Q: What does r²SCAN+rVV10 give for CdTh(AsO4)2 (space group I-4m2)?
A: The D_calc is 6.30 g/cm3, the energy relative to competing phases is -3 meV per atom and the cohesive energy per atom is 5.22 eV/atom.
In the lab, Cd0.5Th0.5AsO4 (alloy, zircon, I41/amd) shows a density of 6.287 g/cm³ (X-ray density from lattice constants).

Q: What does r2SCAN meta-GGA give for Ga2CoY (space group Cmcm, #63)?
A: The net magnetization is 0.0 μB per atom.